Formula & Symmetry & Case & Theory & Remark & Result \\
\hline
YCo$_2$AlC & Cmcm & (1 0 0) surface, 3.8 Å film & PBEsol & - & work function Φ 3.93 eV \\
V$_5$GaAl$_2$ & I4/mmm & (1 0 0) surface, 5.5 Å film & r²SCAN & - & density of states within about 0.2 eV of the Fermi energy 0.887 states/eV per atom \\
SrMoN$_3$ & P1 & As substitutional on N (AsN) (site 4 of 6), 1 in 18 & r2SCAN+D3(BJ)-ATM & - & calculated largest energy gap near the Fermi level 0.720 eV; calculated energy gap between occupied and unoccupied states 0.720 eV \\
Ge3C2 & I-4m2 & neutral C vacancy (site 1 of 2), 50-atom cell & r2SCAN+SOC & - & density of states within about 0.4 eV of the Fermi energy 0.129 states/eV per atom \\
Fe$_6$CoPtNi$_4$ & Cm & - & WC & - & density of states within about 0.4 eV of the Fermi energy 0.876 states/eV per atom; spin polarisation of the electronic states near the Fermi level -49.87 %; largest atomic spin magnetic moment 2.778 μB \\
SrAg$_2$GeS$_4$ & Pmn2$_1$ & - & PBEsol & without LO-TO splitting & maximum zone-center phonon frequency (no LO-TO splitting) 401 1/cm \\
L12 VIr$_3$ & - & - & TM & - & density of states within about 0.4 eV of the Fermi energy 0.615 states/eV per atom \\
YSc$_2$Pd$_4$Zn & R$\bar{3}$m & - & HSE06 & - & density of states within about 0.4 eV of the Fermi energy 0.498 states/eV per atom \\
HfCo$_6$Si$_6$ & P6/mmm & (10$\bar{1}$1) surface, 7.3 Å film & r²SCAN & - & density of states within about 0.2 eV of the Fermi energy 0.648 states/eV per atom \\
MgIrRhAl & F$\bar{4}$3m & (1 1 0) surface, 6.4 Å film & vdW-DF2 & doubtful & density of states within about 0.2 eV of the Fermi energy 0.741 states/eV per atom \\
ScHfAg & Pnma & (0 0 1) surface, 12.0 Å film & rMS-RPBEl & - & work function Φ 3.60 eV \\
Mg$_3$Au$_2$Ag$_2$ & R$\bar{3}$m & (11$\bar{2}$0) surface, 9.2 Å film & r²SCAN & - & work function Φ 4.15 eV \\